Calculated properties

Formula & Space group & Case & Theory & Remark & ΔE_sub [eV] \\
\hline
GaTa2C MAX phase & - & S dopant on a C site, substitution level 1/8 & PBEsol & doubtful & 2.27 \\
Ir3RuCa2Si4 & #115 & Sr dopant on a Ca site, substitution level 1/8 & BEEF-vdW & doubtful: it includes the strain energy of another functional's geometry & 0.34 \\